{"formula": "BaP10", "sg": "Cmc21", "case": "vacancy on the Ba sublattice", "xc": "r2SCAN with HSE06 band edges", "remark": "further charges may be stable", "number of unpaired spins in charge state 0": 2, "number of unpaired spins in charge state -1": 1, "number of unpaired spins in charge state -2": 0.00}
{"formula": "Cr2N", "sg": "P-31m", "case": "Co in dilute solid solution", "xc": "r²SCAN", "remark": "it replaces Cr; with a chemical potential of 0.0 eV for the replaced atom", "solution energy referenced to the solute's elemental chemical potential [eV]": 0.84}
{"formula": "Bi2O2Se", "sg": "C2/c", "case": "(11-1) surface, ending in Se over BiO, from the bulk band edges", "xc": "r2SCAN+rVV10", "electron affinity [eV]": 3.80}
{"formula": "Ruddlesden-Popper Sr2HfO4", "sg": "I4/mmm", "case": "Li atom occupying a Sr lattice site", "xc": "r2SCAN with HSE06 band edges", "remark": "The perfect crystal gains by a distortion that a defect or a carrier set off in another calculation, so it is probably unstable at 0 K, and these numbers are for the undistorted form", "transition level ε(0/-1) measured from the VBM [eV]": 1.15, "transition level ε(0/-1) measured down from the CBM [eV]": 4.12}
{"formula": "hexagonal perovskite Ba5Nb4O15 (10-10) surface", "case": "terminated by a half layer of O over Ba2NbO2, from the bulk band edges", "xc": "r²SCAN", "electron affinity [eV]": 2.44}
{"formula": "Bi3AsS6 (110) surface", "sg": "Cmc21", "case": "terminated by S over Bi", "xc": "r2SCAN+rVV10", "S surface-atom displacement along the outward normal, referenced to the slab center [Å]": 0.06}
{"formula": "TiGeO4", "sg": "P21/c", "case": "N atom occupying an O lattice site, site 4e at 0.35 0.7 0.66, in the growth that favours it most", "xc": "r2SCAN with HSE06 band edges", "defect formation energy at mid-gap [eV]": 2.73}
{"formula": "low quartz (SiO2)", "case": "defect pair of a Ge atom occupying a Si lattice site and a Ge atom occupying a Si lattice site", "xc": "PBE0", "remark": "Ge_Si–Ge_Si(-2) has rearranged away from the named sites; some electrons of Ge_Si–Ge_Si(-2) may be the host's own; the host may rearrange around Ge_Si–Ge_Si(-2)", "metastable transition level ε(-1/-2) measured from the VBM [eV]": 7.39}
{"formula": "RbSbS2", "sg": "P-1", "case": "native S interstitial, in the growth that favours it most", "xc": "r2SCAN+rVV10 with HSE06 band edges", "remark": "further charges may be stable", "defect formation energy at mid-gap [eV]": 0.79}
{"formula": "Pb0.743Sn0.257Te", "sg": "Fm-3m", "case": "random alloy", "xc": "r2SCAN+rVV10", "ΔEf [eV/atom]": -0.43}
{"formula": "marcasite-type RuSb2", "case": "vacancy on the Ru sublattice, in the growth that favours it most", "xc": "r2SCAN with HSE06 band edges", "remark": "further charges may be stable", "defect formation energy at mid-gap [eV]": 1.51}
{"formula": "La4As2O3S6", "sg": "Iba2", "case": "(100) surface, ending in AsS over S, S and La, from the bulk band edges", "xc": "r²SCAN", "VBM depth below vacuum [eV]": 6.64}